Computed values

According to r²SCAN on r²SCAN+rVV10 geometries, a C atom (in C4H13HfN2O; bonded to 3 H and N; one of 4 alike) of the adsorbed product of the step O-Hf(NMe2)3* + H2O → O-Hf(NMe2)2(OH)* + HNMe2 (earlier: Hf(NMe2)4 binds at O-H and loses NMe2 as HNMe2) on OH-terminated amorphous HfO2 (6.7 OH nm⁻²) (surface coverage 0.84 nm⁻²) (remark: one small patch, and a learned potential made the glass; the product may have lower forms) has a ground-state partial charge on C from Bader analysis of 0.27 e, a final-state Bader charge of C, including the core-hole charge of -0.78 e, an adsorbate Bader electron gain in the core-hole state (overstates charge transfer) of 0.12 and a range (max − min) of C 1s shifts over like atoms in the initial-state approximation of 0.15 eV.

According to r²SCAN, O on C's site next to Sc on Si's site in 4H-SiC (P63mc) (4H polytype, charge +1, on the C site with 4 Si at 1.88 to 1.90 Å and the Si site with 4 C at 1.88 to 1.89 Å, atom: C with 3 Si at 1.83 Å and 1 Sc at 2.09 Å, 2.1 Å from the defect) has a ground-state q_Bader(C) of -2.61 e and a Δq_Bader(C) relative to the pristine bulk of 0.12 e.